According to r2SCAN, the (120) surface of Al2CO (space group Pna21) has a surface energy σ of 1.91 J/m².